DFT results

Compound	Space group	Method	Result
C14H17N3	P-1, triclinic	r²SCAN+rVV10	hole mass 19° off [10−1] 9.5 m_0; hole mass 3° off [101] 12 m_0; hole effective mass at 13° from the normal to the ac plane 28 m_0
CuNaPaS3	Cmcm, orthorhombic	r2SCAN	mh* (∥ a) 26 m_0
Ge2MgSr3	Ibam, orthorhombic	r2SCAN	mh* along c 0.58 m_0; mh* (∥ a) 0.64 m_0; b-axis hole mass mh,b 1.8 m_0
RaMnF6	R-3m	r²SCAN+U	mh (∥ ab) 4.1 m_0; mh* along c 11 m_0
gallium arsenate (GaAsO4)	I41md, tetragonal	r2SCAN	mh (∥ ab) 1.3 m_0; mh* along c 2.3 m_0
CeK2MgS4	P2/m, monoclinic	r²SCAN+rVV10	mh* (7° from a) 1.4 m_0; mh* (7° from c*) 4.7 m_0; b-axis hole mass mh,b 5.9 m_0
CoO6PtY2	P21/c, monoclinic	r²SCAN+U	valence-band hole effective mass at an angle of 5° to c 1.5 m_0; b-axis hole mass mh,b 1.9 m_0; hole effective mass at 5° from the normal to the bc plane 3.6 m_0
Li2AlB5O10	P21/c	r2SCAN	b-axis hole mass mh,b 6.2 m_0; valence-band hole effective mass at an angle of 6° to c 7.0 m_0; hole effective mass at 6° from the normal to the bc plane 42 m_0
AgF5Fr	Immm, orthorhombic	r2SCAN	mh* (∥ a) 0.043 m_0; mh* along c 17 m_0; b-axis hole mass mh,b 35 m_0
BaMgCdBi2	P3m1	r²SCAN+rVV10	mh (∥ ab) 0.23 m_0; mh* along c 0.51 m_0
AgBr5Np	C2/c, monoclinic	r²SCAN+rVV10	mh* (2° from c*) 4.0 m_0; b-axis hole mass mh,b 5.9 m_0; mh* (2° from a) 7.0 m_0
BiSb3Te6	Cm, monoclinic	r²SCAN+rVV10	mh* along c 0.11 m_0; b-axis hole mass mh,b 0.12 m_0; mh* normal to the bc plane 0.30 m_0
Li4O6RuSn	C2, monoclinic	r2SCAN	hole mass 10° off [10−1] 5.4 m_0; hole mass 11° off [101] 7.1 m_0; b-axis hole mass mh,b 7.1 m_0
Ge2I6Mn	P-31m, trigonal	r²SCAN+U+rVV10	mh (∥ ab) 1.1 m_0; mh* along c 1.5 m_0
CeO16Zr7	P1, triclinic	r2SCAN	hole mass 3° off [01−1] 1.6 m_0; hole effective mass at 10° from the normal to the bc plane 2.4 m_0; hole mass 10° off [011] 21 m_0
Ca2GaInS5	Cmc21, orthorhombic	r2SCAN	mh* along c 0.90 m_0; mh* (∥ a) 3.3 m_0; b-axis hole mass mh,b 7.0 m_0
F6LaLiSr	P3, trigonal	r2SCAN	mh (∥ ab) 5.7 m_0; mh* along c 3.5 m_0
C9H14N4O4	P21, monoclinic	r²SCAN+rVV10	b-axis hole mass mh,b 17 m_0; hole mass 11° off [101] 19 m_0; hole mass 8° off [10−1] 27 m_0
Li3Pm2Se6Tb	C2/m, monoclinic	r2SCAN	hole effective mass perpendicular to the ab plane 0.34 m_0; b-axis hole mass mh,b 1.9 m_0; mh* (∥ a) 1.9 m_0
B4F3FeKO6	P21/c, monoclinic	r²SCAN+U	mh* along c 19 m_0
AgCl6CsFe	C2, monoclinic	r²SCAN+U+rVV10	b-axis hole mass mh,b 17 m_0; mh* (4° from a) 35 m_0
Y2AlVO6	P21/c	r²SCAN+U	mh* (7° from a) 5.2 m_0; mh* (7° from c*) 8.7 m_0; b-axis hole mass mh,b 46 m_0
Cl7Mo3S	Cm, monoclinic	r²SCAN+U+rVV10	mh* (5° from a) 3.6 m_0; mh* (5° from c*) 4.7 m_0; b-axis hole mass mh,b 6.2 m_0
LiH4IO6·H2O	P-1, triclinic	r²SCAN+rVV10	hole mass 9° off [110] 1.8 m_0; hole mass 11° off [011] 9.7 m_0; hole mass 7° off [1−11] 11 m_0